CH₃CH₂O adsorbate on the Mo(110) slab with a pre-existing adlayer of 2.3 Cp rings/nm², 1.75 nm² cell by rev-vdW-DF2 → net adsorbate charge (Bader partitioning of the electron density) -0.65 e, ΔΦ_ads -0.09 eV, upper end of the adsorbate's harmonic vibrational spectrum 3005 cm⁻¹
aniline adsorbed on GaN(0001), with H on three in four of the top Ga atoms, coverage 0.95 per nm², intact by r²SCAN+rVV10 (remark: the slab has an unscreened polarization field; a bond of the surface opens) → Bader net charge on the adsorbed molecule or its fragments 0.14 e, vacuum level shift ΔE_vac due to adsorption -1.26 eV
Ru(Me-amd)(CO)2 adsorbed on Ru(10-15) precovered with 17.7 Si per nm², 1.69 nm² cell, Me-amd: N,N'-dimethylacetamidinate by rev-vdW-DF2 (remark: the surface itself rearranges; the layer rearranges into a lower form than its reference; the layer is metastable) → net adsorbate charge (Bader partitioning of the electron density) -0.81 e, ΔΦ_ads -0.68 eV, upper end of the adsorbate's harmonic vibrational spectrum 3065 cm⁻¹
CH3 adsorbed on Ir(111) precovered with 1.9 hfac per nm², 1.61 nm² cell, hfac: hexafluoroacetylacetonate by rev-vdW-DF2 → net adsorbate charge (Bader partitioning of the electron density) -0.05 e, ΔΦ_ads -0.12 eV, upper end of the adsorbate's harmonic vibrational spectrum 3047 cm⁻¹
atomic H adsorbed on Si-terminated tetragonal MoSi2(112) precovered with 6.5 Br per nm², 1.24 nm² cell by rev-vdW-DF2 (remark: the surface itself rearranges; the layer has a lower arrangement that the search missed) → net adsorbate charge (Bader partitioning of the electron density) -0.27 e, ΔΦ_ads -0.01 eV, upper end of the adsorbate's harmonic vibrational spectrum 1728 cm⁻¹
CCCHCHCC* on Rh(100) by rev-vdW-DF2 → net adsorbate charge (Bader partitioning of the electron density) -0.98 e, ΔWF on adsorption, 1.16 nm² per adsorbate -0.39 eV, upper end of the adsorbate's harmonic vibrational spectrum 3042 cm⁻¹
CH3 adsorbed on Si-terminated NbSi2(10-12) precovered with 7.8 CH3O per nm², 1.53 nm² cell by rev-vdW-DF2 (remark: the surface itself rearranges; the layer rearranges into a higher form than its reference, and a lower one may exist) → net adsorbate charge (Bader partitioning of the electron density) -0.65 e, ΔΦ_ads 0.02 eV, upper end of the adsorbate's harmonic vibrational spectrum 3098 cm⁻¹
SiHCl3 adsorbed on Si-terminated IrSi(011) (axes b < a < c) precovered with 7.6 Si per nm², 1.57 nm² cell by rev-vdW-DF2 → net adsorbate charge (Bader partitioning of the electron density) -0.06 e, ΔΦ_ads 0.09 eV, upper end of the adsorbate's harmonic vibrational spectrum 2184 cm⁻¹
H* on Si-terminated PtSi(011), axes b < a < c, pre-covered by 2.5 H*/nm², 1.58 nm² cell by rev-vdW-DF2 → net adsorbate charge (Bader partitioning of the electron density) -0.61 e, ΔΦ_ads -0.01 eV, upper end of the adsorbate's harmonic vibrational spectrum 2087 cm⁻¹
CH3C adsorbed on Ni/Si-terminated NiSi(010) (axes b < a < c) by rev-vdW-DF2 → net adsorbate charge (Bader partitioning of the electron density) -1.45 e, ΔWF on adsorption, 1.16 nm² per adsorbate -0.22 eV, upper end of the adsorbate's harmonic vibrational spectrum 2982 cm⁻¹
HCl* on Si-terminated tetragonal WSi₂(112) with O* preadsorbed at 14.5 nm⁻², 1.24 nm² cell by rev-vdW-DF2 (remark: the surface itself rearranges; an adsorbed state may be short-lived; only a state on top of the layer, and a chemisorbed one may have been missed; the layer has a lower arrangement that the search missed; may include a further rebuilding of the surface) → net adsorbate charge (Bader partitioning of the electron density) 0.00 e, ΔΦ_ads 0.15 eV, upper end of the adsorbate's harmonic vibrational spectrum 2729 cm⁻¹
F₂ on the fully Si–Cl terminated Si(111) surface, coverage 0.87 per nm², intact by r²SCAN+rVV10 (remark: at best metastable, as a reacted form is lower in r2SCAN+rVV10) → Bader net charge on the adsorbed molecule or its fragments -0.03 e, vacuum level shift ΔE_vac due to adsorption 0.06 eV
MoF6 adsorbed on bare Ta(110), coverage 0.81 per nm², intact by r²SCAN+rVV10 (remark: partly dissociated, with a bond stretched by over 18%; at best metastable, as a reacted form is lower in r2SCAN+rVV10) → Bader net charge on the adsorbed molecule or its fragments -1.69 e, change in work function on adsorption (ΔΦ) 0.57 eV, unsigned net spin moment of the adsorbate by Hirshfeld population analysis 1.99 μB
Si3H8 adsorbed on Co/Si-terminated CoSi(100) precovered with 2.6 acac per nm², 1.56 nm² cell, acac: acetylacetonate by rev-vdW-DF2 (remark: an adsorbate has partly split; it may split as it lands) → net adsorbate charge (Bader partitioning of the electron density) -0.17 e, ΔΦ_ads -0.45 eV, upper end of the adsorbate's harmonic vibrational spectrum 2153 cm⁻¹
cyclo[C(CH3)CH2CH2CHCH] adsorbed on Hf/N-terminated HfN(100) by rev-vdW-DF2 → net adsorbate charge (Bader partitioning of the electron density) -0.71 e, ΔWF on adsorption, 1.03 nm² per adsorbate -0.07 eV, upper end of the adsorbate's harmonic vibrational spectrum 3048 cm⁻¹
Al(C₂H₅)₃ adsorbed on the F-precovered (9.8 nm⁻²), Al/Ir-terminated IrAl(110) surface, 1.02 nm² cell by rev-vdW-DF2 (remark: the surface itself rearranges; an adsorbed state may be short-lived; it may split as it lands; the layer has a lower arrangement that the search missed; the search may have missed a lower arrangement of the layer; may include a further rebuilding of the surface) → net adsorbate charge (Bader partitioning of the electron density) 1.14 e, ΔΦ_ads -1.17 eV, upper end of the adsorbate's harmonic vibrational spectrum 3057 cm⁻¹